DFT results

hexagonal GaN, (V_Ga + Fe_Ga) complex, charge -2, spin 3, about C1 symmetry, nucleus: Ga with 4 N at 1.92 to 1.96 Å, 4.5 Å from the atom with the most spin
functional: DD-PBE0 on HSE06 geometries
remark: the isotropic part lacks core polarization
isotropic hyperfine parameter a(⁶⁹Ga): -16.3 MHz
anisotropic part (A∥ − a_iso)/2 of the ⁶⁹Ga hyperfine interaction: -0.17 MHz

beta-Ga2O3 (space group C2/m), (V_Ga + Ge_Ga) complex, charge -1, spin 1/2, on the Ga site with 4 O at a mean 1.84 Å and the Ga site with 4 O at a mean 1.84 Å, about Cs symmetry, nucleus: Ga with 6 O at 1.91 to 2.12 Å, 2.01 Å from the atom with the most spin
functional: r2SCAN on HSE06 geometries
remark: this charge is never the stable one; the isotropic part lacks core polarization; in a test radical the isotropic part was over 25% off the all-electron value
isotropic hyperfine parameter a(⁶⁹Ga): -82.8 MHz
anisotropic part (A∥ − a_iso)/2 of the ⁶⁹Ga hyperfine interaction: 0.44 MHz

InGaZnO4 (space group P2/m), Li_Zn, Ga and Zn ordered in rows, charge 0, spin 1/2, about C1 symmetry, nucleus: Ga with 4 O at 1.84 to 1.87 Å, 2.66 Å from the atom with the most spin
functional: PBEsol on HSE06 geometries
remark: the isotropic part lacks core polarization
isotropic hyperfine parameter a(⁶⁹Ga): -20.6 MHz
anisotropic part (A∥ − a_iso)/2 of the ⁶⁹Ga hyperfine interaction: -0.04 MHz